First-principles data

Formula; Case; Functional; Remark; Segregation energy from an interstitial site in bulk Mo (negative if bound) (most stable site) [eV]
C solute atom in the [001]-tilt Σ5 (210) symmetric grain boundary of bcc Mo; one impurity atom per 0.89 nm²; RPBE; the same calculation in r2SCAN missed its lab check; -2.10